Simulation summary

Crystal & Symmetry & System & Method & Remark & Result \\
\hline
amorphous mixed oxide of indium, gallium and zinc in the atomic proportions 4:1:1 & - & O atom (of a hydroxyl; neighbours In at 2.14 Å (which has 5 O), Zn at 2.21 Å (4 O), In at 2.27 Å (6 O); H at 0.984 Å; 0.98 Å from the defect) at interstitial H (charge -1; as a hydroxyl; nearest metals In at 2.4 Å, Ga at 2.5 Å, In at 2.5 Å, In at 2.6 Å and Zn at 2.7 Å) & DFT-r2SCAN & such values missed their lab check; a learned potential made the glass; it may ionize in a larger cell; metals trap two of the electrons, and in HSE06 such forms are almost never as stable as charge +1; includes a lasting rearrangement of the glass & ¹⁷O QCC (C_Q) -5.31 MHz; EFG asymmetry parameter η 0.66 \\
gas-phase ion-pair formation e⁻ + Ru(vtms)(CO)4 → Ru(CO)4⁻ + SiMe3(vinyl)⁺ + e⁻ & - & vtms: vinyltrimethylsilane & ωB97M-V//ωB97X-D3(BJ) & not checked against measurements & minimum energy thermochemically required for the reaction at 0 K 8.70 eV \\
SiH$_{2}$Cl* on C$_{6}$H$_{6}$-precovered Si-terminated t-MoSi$_{2}$(112) (1.8 C$_{6}$H$_{6}$ per nm²) & - & 1.65 nm² cell & rev-vdW-DF2 & this method missed its lab check on clean surfaces & formation energy w.r.t. SiH$_{4}$(g) + HCl(g) + H$_{2}$(g) -1.54 eV \\
carbon & Fd-3m & substitutional palladium ($\mathrm{Pd_{C}}$), charge -2, spin 1, about C3v symmetry & DFT-HSE06 & - & sum of C atomic spin populations 1.35 electrons; sum of Pd atomic spin populations 0.65 electrons \\